First-principles data

Task: estimate the r2SCAN, Reuss's bound at 300 K result for hexagonal LaNiP (P63/mmc).
Answer: r2SCAN Reuss-averaged bulk modulus at 300 K 107.2 GPa

Q: What does PBEsol give for cubic BaBe13 (Fm-3c)?
A: The shear modulus is 98 GPa and the elastic modulus (E) is 218 GPa.